First-principles data

In the lab, Cu2HgSe4Si (wurtz-stannite, Pmn21) shows a density of 6.248 g/cm³ (300 K, X-ray). Within DFT (r2SCAN), Cu₂HgSe₄Si [I-42m] is found to have a density ρ of 6.192 g cm⁻³, an average distance from each atom to its closest neighbor of 2.381 Å, a cell parameter a of 5.754 Å, a lattice parameter c of 10.88 Å and an average distance d_avg from Se to the 4 nearest atoms of 2.456 Å.